DFT results

Q: What does Boltzmann equation in the hybrid HSE06, with Ge's mass set to 28.1 give for AlGeO₃ [P3̄1m] (temperature: 300, mass of: Ge, mass: 28.1)?
A: The mean lattice thermal conductivity at 300 K by the Boltzmann equation in HSE06, with one element's mass changed is 58.49 W/(m K), the lattice thermal conductivity in its best direction at 300 K by the Boltzmann equation in HSE06, with one element's mass changed is 70.71 W/(m K), the lattice thermal conductivity in its worst direction at 300 K by the Boltzmann equation in HSE06, with one element's mass changed is 34.05 W/(m K), the ratio of the best direction's lattice thermal conductivity to the worst's at 300 K by the Boltzmann equation in HSE06, with one element's mass changed is 2.08, the mean lattice thermal conductivity with one isotope of each element at 300 K by the Boltzmann equation in HSE06, with one element's mass changed is 59.19 W/(m K) and the mean width of the phonons, as a share of their frequency, at 300 K by the Boltzmann equation in HSE06, with one element's mass changed is 0.61 %.

Q: What does Boltzmann equation in the hybrid HSE06, with Lu's mass set to 45 give for CuLuBaS₃ [Cmcm] (temperature: 300, mass of: Lu, mass: 45.0)?
A: The mean lattice thermal conductivity at 300 K by the Boltzmann equation in HSE06, with one element's mass changed is 2.60 W/(m K), the lattice thermal conductivity in its best direction at 300 K by the Boltzmann equation in HSE06, with one element's mass changed is 3.73 W/(m K), the lattice thermal conductivity in its worst direction at 300 K by the Boltzmann equation in HSE06, with one element's mass changed is 1.98 W/(m K), the ratio of the best direction's lattice thermal conductivity to the worst's at 300 K by the Boltzmann equation in HSE06, with one element's mass changed is 1.88, the mean lattice thermal conductivity with one isotope of each element at 300 K by the Boltzmann equation in HSE06, with one element's mass changed is 2.62 W/(m K) and the mean width of the phonons, as a share of their frequency, at 300 K by the Boltzmann equation in HSE06, with one element's mass changed is 2.40 %.

Task: estimate the Boltzmann equation in the hybrid HSE06, with Cr's mass set to 69.7 result for β-CrPO₄ (temperature: 300, mass of: Cr, mass: 69.7) (remark: without scattering by spins).
Answer: mean lattice thermal conductivity at 300 K by the Boltzmann equation in HSE06, with one element's mass changed 28.50 W/(m K), lattice thermal conductivity in its best direction at 300 K by the Boltzmann equation in HSE06, with one element's mass changed 34.17 W/(m K), lattice thermal conductivity in its worst direction at 300 K by the Boltzmann equation in HSE06, with one element's mass changed 24.78 W/(m K), ratio of the best direction's lattice thermal conductivity to the worst's at 300 K by the Boltzmann equation in HSE06, with one element's mass changed 1.38, mean lattice thermal conductivity with one isotope of each element at 300 K by the Boltzmann equation in HSE06, with one element's mass changed 28.73 W/(m K) and lattice thermal conductivity along a at 300 K by the Boltzmann equation in HSE06, with one element's mass changed 34.17 W/(m K)

Q: What does Boltzmann equation in the hybrid HSE06, with Li's mass set to 69.7 give for Li3BiS3 [R-3] (temperature: 300, mass of: Li, mass: 69.7)?
A: The mean lattice thermal conductivity at 300 K by the Boltzmann equation in HSE06, with one element's mass changed is 1.24 W/(m K), the lattice thermal conductivity in its best direction at 300 K by the Boltzmann equation in HSE06, with one element's mass changed is 1.26 W/(m K), the lattice thermal conductivity in its worst direction at 300 K by the Boltzmann equation in HSE06, with one element's mass changed is 1.23 W/(m K), the ratio of the best direction's lattice thermal conductivity to the worst's at 300 K by the Boltzmann equation in HSE06, with one element's mass changed is 1.03, the mean lattice thermal conductivity with one isotope of each element at 300 K by the Boltzmann equation in HSE06, with one element's mass changed is 1.25 W/(m K) and the mean width of the phonons, as a share of their frequency, at 300 K by the Boltzmann equation in HSE06, with one element's mass changed is 6.60 %.

Task: estimate the Boltzmann equation in the hybrid HSE06, with Ti's mass set to 178.5 result for Ti2O(PO4)2 [C2/m] (temperature: 300, mass of: Ti, mass: 178.5).
Answer: mean lattice thermal conductivity at 300 K by the Boltzmann equation in HSE06, with one element's mass changed 4.70 W/(m K), lattice thermal conductivity in its best direction at 300 K by the Boltzmann equation in HSE06, with one element's mass changed 7.62 W/(m K), lattice thermal conductivity in its worst direction at 300 K by the Boltzmann equation in HSE06, with one element's mass changed 2.78 W/(m K), ratio of the best direction's lattice thermal conductivity to the worst's at 300 K by the Boltzmann equation in HSE06, with one element's mass changed 2.74, mean lattice thermal conductivity with one isotope of each element at 300 K by the Boltzmann equation in HSE06, with one element's mass changed 4.73 W/(m K) and mean width of the phonons, as a share of their frequency, at 300 K by the Boltzmann equation in HSE06, with one element's mass changed 2.10 %

Q: What does Boltzmann equation in the hybrid HSE06, with S's mass set to 127.6 give for Tb₂TeS₂ [Pnma] (temperature: 300, mass of: S, mass: 127.6)?
A: The mean lattice thermal conductivity at 300 K by the Boltzmann equation in HSE06, with one element's mass changed is 1.53 W/(m K), the lattice thermal conductivity in its best direction at 300 K by the Boltzmann equation in HSE06, with one element's mass changed is 2.09 W/(m K), the lattice thermal conductivity in its worst direction at 300 K by the Boltzmann equation in HSE06, with one element's mass changed is 1.16 W/(m K), the ratio of the best direction's lattice thermal conductivity to the worst's at 300 K by the Boltzmann equation in HSE06, with one element's mass changed is 1.80, the mean lattice thermal conductivity with one isotope of each element at 300 K by the Boltzmann equation in HSE06, with one element's mass changed is 1.55 W/(m K) and the mean width of the phonons, as a share of their frequency, at 300 K by the Boltzmann equation in HSE06, with one element's mass changed is 1.84 %.

Q: What does Boltzmann equation in the hybrid HSE06, with Zn's mass set to 28 give for BeZnSi₂N₄ [I4̄] (temperature: 300, grain: 20, mass of: Zn, mass: 28.0)?
A: The mean lattice thermal conductivity at 300 K by the Boltzmann equation in HSE06, with one element's mass changed is 79.25 W/(m K), the lattice thermal conductivity in its best direction at 300 K by the Boltzmann equation in HSE06, with one element's mass changed is 90.56 W/(m K), the lattice thermal conductivity in its worst direction at 300 K by the Boltzmann equation in HSE06, with one element's mass changed is 73.59 W/(m K), the ratio of the best direction's lattice thermal conductivity to the worst's at 300 K by the Boltzmann equation in HSE06, with one element's mass changed is 1.23, the mean lattice thermal conductivity with one isotope of each element at 300 K by the Boltzmann equation in HSE06, with one element's mass changed is 83.10 W/(m K) and the mean width of the phonons, as a share of their frequency, at 300 K by the Boltzmann equation in HSE06, with one element's mass changed is 0.34 %.

Q: What does Boltzmann equation in the hybrid HSE06, with Al's mass set to 69.7 give for Al2GeTe [I-42d] (temperature: 300, mass of: Al, mass: 69.7)?
A: The mean lattice thermal conductivity at 300 K by the Boltzmann equation in HSE06, with one element's mass changed is 13.51 W/(m K), the lattice thermal conductivity in its best direction at 300 K by the Boltzmann equation in HSE06, with one element's mass changed is 13.63 W/(m K), the lattice thermal conductivity in its worst direction at 300 K by the Boltzmann equation in HSE06, with one element's mass changed is 13.27 W/(m K), the ratio of the best direction's lattice thermal conductivity to the worst's at 300 K by the Boltzmann equation in HSE06, with one element's mass changed is 1.03, the mean lattice thermal conductivity with one isotope of each element at 300 K by the Boltzmann equation in HSE06, with one element's mass changed is 13.86 W/(m K) and the mean width of the phonons, as a share of their frequency, at 300 K by the Boltzmann equation in HSE06, with one element's mass changed is 0.80 %.